DFT results

Formula  Case  Theory  Remark  Initial-state part of the Sb 3d5/2 shift (relative to Sb bonded to 3 O in gaseous Sb(OEt)3) [eV]
(101) surface of α-cristobalite SiO2 with a single-silanol density of 4.9 nm⁻²  Sb atom (in C5H14OSbSeSi; bonded to O and Se, and to O of the surface) of the adsorbed product of the step O-Sb(OEt)2* + Se(SiMe3)2 → O-Sb(OEt)(Se(SiMe3))* + SiMe3(OEt) (earlier: Sb(OEt)3 binds at O-H and loses OEt as EtOH), coverage = 0.61/nm2  r²SCAN ΔSCF on r²SCAN+rVV10 geometries  not checked against measurements; the product may have lower forms  0.95